## Mo (Im-3m), cleavage through a sheet of Re on Mo sites in the (100) plane, 2.52 Re per nm² or 1 per 4 primitive cells of the plane, neutral cell, cut between atomic planes 1.58 Å apart
r²SCAN+rVV10 on r²SCAN geometries results
remark: not checked against measurements; r2SCAN probably overstates the clean faces' magnetism
change in work of separation per Re solute atom vs. the undoped crystal, without surface relaxation: 0.28 eV
maximum traction under rigid separation (estimated at the r2SCAN peak-traction opening): 45.4 GPa
relative change in peak traction compared with the pure crystal, estimated at the r2SCAN peak opening: 1.8 %